{"formula": "CoMnVO5", "sg": "C2/c", "xc": "r2SCAN+U", "average volume per atom [Å³/atom]": 12.0}
{"formula": "Fe3SbAs2O12", "sg": "I41md", "xc": "r2SCAN+U", "net magnetic moment μ [Bohr magnetons per atom]": 0.00}
{"formula": "BaSrTe2", "sg": "Fm-3m", "xc": "PBE", "density [g/cc]": 5.52, "E_hull (compound itself excluded from the hull) [meV/atom]": 207, "E_coh [eV/atom]": 3.66}
{"formula": "MgH2", "sg": "Pmmm", "xc": "r2SCAN", "calculated bandgap [eV]": 0.64}